## Si(111) with each topmost Si atom capped by a single H, band of the rock of CH3 bonded to Si (the highest in wavenumber of 3 such; 3 modes per cell) at the reacting site after the step Si-H* + SiMe3(NMe2) → Si-SiMe3* + HNMe2, 1.2 nm² per periodic cell
PBEsol results
remark: not checked against measurements; the product may have lower forms
IR band intensity per simulation cell (electric field along the surface normal): 67 km/mol

## α-cristobalite SiO<sub>2</sub>(101) surface with 4.9 single silanol groups per nm², band of the bend of OH bonded to Si (mixed with the motion of the slab's own bonds; Si-O stretch of OH bonded to Si; the higher in wavenumber of 2 such; 5 modes per cell) at the reacting site before the step O-H* + Si(nPr)(OMe)3 → O-Si(nPr)(OMe)2* + MeOH, 1.6 nm² per periodic cell
rev-vdW-DF2 results
remark: not checked against measurements
IR band intensity per simulation cell (electric field along the surface normal): 100 km/mol